| Formula | System | Theory | Remark | Stable charge state q for any E_F in the a-In2O3 gap [e] |
|---|---|---|---|---|
| oxygen vacancy with 2 incorporated hydrogen atoms near the interface of amorphous HfO2 on amorphous In2O3 | z = 0.6 Å into amorphous In2O3, with z = 0 at interface 1 | HISS | one site in one model; shallow levels aren't counted; the passivant doesn't stay bonded at the defect; includes a wider rearrangement of the stack | 4 |